LAK on r2SCAN geometries run on a-In-Zn-O (cation ratio In:Zn = 1:3), O atom (bonded to 1 In and 2 Zn at 1.85 to 2.06 Å), melt-quench model no. 6, without defects (remark: such values missed their lab check; a learned potential made the glass) finished: ¹⁷O C_Q = 4.49 MHz
HSE06 on r2SCAN geometries run on amorphous In-Ga-Zn-O (In:Ga:Zn = 1:3:2), O atom (bonded to 1 Ga and 3 Zn; to 1 Ga and 2 Zn without the defect; 3.01 Å from the defect) at an O vacancy (charge +2; the missing O was bonded to 2 Ga and 1 Zn; nearest metals Ga at 1.9 Å, Zn at 2.1 Å, Ga at 2.6 Å, Ga at 3.2 Å and Zn at 3.3 Å) (remark: such values missed their lab check; a learned potential made the glass) finished: ¹⁷O C_Q = 3.97 MHz
LAK on r2SCAN geometries run on amorphous Ga-Zn oxide (Ga:Zn = 2:1), O atom (bonded to 1 Ga and 2 Zn at 1.81 to 1.94 Å), defect-free, quenched sample 4 (remark: such values missed their lab check; a learned potential made the glass) finished: ¹⁷O C_Q = 4.90 MHz
HSE06 on r2SCAN geometries run on amorphous In-Ga-Zn-O (In:Ga:Zn = 4:1:1), O atom (bonded to 4 In; 3.48 Å from the defect) at an O vacancy (charge 0; the missing O was bonded to 4 In; nearest metals In at 1.9 Å, In at 2.2 Å, In at 2.3 Å, In at 2.7 Å and In at 3.9 Å) (remark: such values missed their lab check; a learned potential made the glass) finished: ¹⁷O C_Q = -3.87 MHz
HSE06 on r2SCAN geometries run on a-In-Ga-O (cation ratio In:Ga = 2:1), O atom (bonded to 4 In; 3.90 Å from the defect) at interstitial H (charge +1; as a hydroxyl; nearest metals In at 2.5 Å, In at 2.6 Å, Ga at 2.6 Å, In at 3.0 Å and In at 3.3 Å) (remark: such values missed their lab check; a learned potential made the glass) finished: ¹⁷O C_Q = 2.20 MHz
r2SCAN with semicore states run on a-Ga-Zn-O (cation ratio Ga:Zn = 5:1), O atom (bonded to 3 Ga at 1.81 to 2.16 Å), melt-quench model no. 4, without defects (remark: such values missed their lab check; a learned potential made the glass) finished: ¹⁷O C_Q = 5.89 MHz
DFT (r2SCAN) run on amorphous In-Zn oxide (In:Zn = 1:5), O atom (bonded to 1 In and 2 Zn; 1.84 Å from the defect) at interstitial H (charge +1; as a hydroxyl; nearest metals Zn at 2.4 Å, Zn at 2.6 Å, Zn at 2.6 Å, Zn at 2.8 Å and Zn at 2.9 Å) (remark: such values missed their lab check; a learned potential made the glass; includes a lasting rearrangement of the glass; the sign means little, as η is near 1) finished: ¹⁷O C_Q = 3.25 MHz, EFG asymmetry parameter η = 0.99
HSE06 on r2SCAN geometries run on amorphous In2O3, O atom (bonded to 4 In; to 3 In without the defect; 2.40 Å from the defect) at an O vacancy (charge +2; the missing O was bonded to 3 In; nearest metals In at 2.0 Å, In at 2.1 Å, In at 2.2 Å, In at 3.4 Å and In at 3.6 Å) (remark: such values missed their lab check; a learned potential made the glass) finished: ¹⁷O C_Q = 4.75 MHz
LAK on r2SCAN geometries run on a-In-Zn-O (cation ratio In:Zn = 2:1), O atom (bonded to 1 In and 3 Zn at 1.95 to 2.18 Å), melt-quench model no. 4, without defects (remark: such values missed their lab check; a learned potential made the glass) finished: ¹⁷O C_Q = 2.80 MHz
LAK on r2SCAN geometries run on a-In-Ga-O (cation ratio In:Ga = 1:5), O atom (bonded to 1 In and 2 Ga at 1.82 to 2.14 Å) (the lower in coupling of 2 such), melt-quench model no. 4, without defects (remark: such values missed their lab check; a learned potential made the glass) finished: ¹⁷O C_Q = 4.08 MHz
DFT (r2SCAN) run on amorphous Ga-Zn oxide (Ga:Zn = 1:5), O atom (bonded to 2 Ga and 1 Zn; 3.18 Å from the defect) at interstitial H (charge -1; as a hydroxyl; nearest metals Ga at 2.4 Å, Zn at 2.6 Å, Zn at 2.7 Å, Zn at 2.8 Å and Zn at 2.8 Å) (remark: such values missed their lab check; a learned potential made the glass; metals trap two of the electrons, and in HSE06 such forms are almost never as stable as charge +1; includes a lasting rearrangement of the glass) finished: ¹⁷O C_Q = 4.51 MHz, EFG asymmetry parameter η = 0.42
DFT (r2SCAN) run on amorphous In-Ga-Zn-O (In:Ga:Zn = 1:2:1), O atom (bonded to 2 In and 2 Ga; 2.92 Å from the defect) at an O vacancy holding one H (charge +1; as H on metal; the missing O was bonded to 1 In, 1 Ga and 1 Zn; nearest metals Zn at 2.0 Å, Ga at 2.0 Å, In at 2.9 Å, Ga at 3.1 Å and Ga at 3.2 Å) (remark: such values missed their lab check; a learned potential made the glass) finished: ¹⁷O C_Q = 2.78 MHz, EFG asymmetry parameter η = 0.43